DFT results

We ran r²SCAN+D3(BJ) on a two-dimensional crystal of BiSbSe2Te (remark: doubtful: it includes the strain energy of another functional's geometry) and found that its ΔEf is -0.20 eV/atom.